Compound; Symmetry; System; Functional; Remark; Highest stable charge state [e]; Lower end of the stable charge-state range [e]
zinc blende gallium antimonide; F-43m; Au_i; r²SCAN+rVV10 with HSE06 band edges; "a lower state may be missing; a further charge may be stable"; 1; 0.00